| Formula | Space group | System | Functional | Substitution energy [eV] |
|---|---|---|---|---|
| F₂Ge | P2₁2₁2₁, orthorhombic | substitutional Bi on the Ge site (BiGe), 1-in-8 replacement | rVV10 | 1.25 |